DFT results

hexagonal Lu<sub>2</sub>O<sub>3</sub>(0001) surface (11.5 Å film) was studied in DFT (PBEsol), where its IP equals 6.5 eV.
Within DFT (PBE), Co<sub>2</sub>Ge (space group No. 62) is found to have a magnetic moment per atom of 0.4 μ_B/atom.
Within DFT-LDA, hexagonal close-packed Al is found to have a density of states within about 0.2 eV of the Fermi energy of 0.396 states/eV per atom and a mean Fermi velocity ⟨v<sub>F</sub>⟩ of 15.26 10⁵ m/s.
Within PW91, a neutral Cu vacancy (next to 10 Au and 2 Cu) in Cu3Au5 (space group I4/mmm) (32-atom cell, Au-rich) (remark: doubtful: it includes the strain energy of another functional's geometry) is found to have an E<sub>form</sub> of 0.6 eV.
ordered GaP<sub>0.6</sub>As<sub>0.4</sub>(11-20) surface (space group No. 160) (4.0 Å film) was studied in DFT (r2SCAN), where its electron affinity equals 3.6 eV.
Within DFT (PBE), NiPd(11-20) surface (space group No. 166) (6.6 Å film) is found to have a density of states within about 0.2 eV of the Fermi energy of 1.657 states/eV per atom, a spin polarization ratio near the Fermi energy of -80.20 % and a largest single-site spin moment (m<sub>max</sub>) of 0.905 μB.
M'-type LuTaO<sub>4</sub> was studied in WC, where its theoretical band gap equals 4.0 eV.
Al<sub>5</sub>PAs<sub>3</sub>Sb (space group No. 44) was studied in DFT (PBE), where its lattice parameter a equals 4.092 Å, its b-axis length equals 4.093 Å, its c-axis lattice parameter equals 28.88 Å, its calculated density equals 3.518 g/cm3, its ⟨d<sub>NN</sub>⟩ equals 2.486 Å and its separation of the closest pair of atoms equals 2.430 Å.
Ti<sub>3</sub>VWSi<sub>3</sub> (space group No. 182) was studied in PET-MAD-S 1.6 (machine-learned potential), where its polycrystalline shear wave velocity equals 4.016 km/s and its θ<sub>D</sub> from the mean sound velocity equals 541.3 K.
Within DFT (PBE), Cd<sub>Li</sub> in LiFeAs (space group No. 129) (1 in 8) (remark: doubtful) is found to have a lattice parameter a of 3.805 Å, a c-axis lattice parameter of 6.187 Å, an average of the 9 shortest interatomic distances from the doping site of 2.849 Å and a change in cell volume per atom of 2.431 %.
GaInAsSb(11-20) surface (space group No. 160) (4.4 Å film) was studied in DFT (PBE), where its surface energy σ equals 0.3 J/m2.
TiVO<sub>4</sub>(100) surface (space group No. 113) (4.6 Å film) was studied in DFT (PBE), where its work function Φ equals 5.3 eV.